crystal  symmetry  functional  remark  enthalpy of mixing ΔH_mix from the R-3m end members Sc2GeBr2 and Sc2SiBr2 [meV/atom]
monoclinic Sc6SiGe2Br6  C2/m  PET-OMat-S (machine-learned potential)  doubtful: it includes the strain energy of another functional's geometry  -0.180